Calculations on an O vacancy near the interface of amorphous SiO2 on amorphous InGaZnO4 (model 2) (1.7 Å into the amorphous SiO2 from interface 1, at a site bonded to 2 Si) with HSE06 hybrid DFT (remark: one site in one model; a metastable level; a nearby site is lower; a lower state of another sort isn't counted; includes a wider rearrangement of the stack; not converged with the cell's size; this method missed its lab check) yield a (+2/+1) charge transition level above the a-InGaZnO4 VBM of 2.61 eV, a depth of the (+2/+1) defect level below the conduction band edge of amorphous InGaZnO4 of 0.02 eV, a (+2/+1) charge transition level above the a-SiO2 VBM of 3.98 eV, a depth of the (+2/+1) defect level below the conduction band edge of amorphous SiO2 of 3.49 eV, a (+1/0) charge transition level above the a-InGaZnO4 VBM of 1.84 eV and a depth of the (+1/0) defect level below the conduction band edge of amorphous InGaZnO4 of 0.78 eV.